compound	symmetry	case	theory	atomic volume [Å^3/atom]
YPdMgGe2	I-4m2	-	MACE-MPA-0 (machine-learned potential)	19.1
In₄NP₂As	R3m	under an applied pressure of 4 GPa	DFT-PBEsol	22.2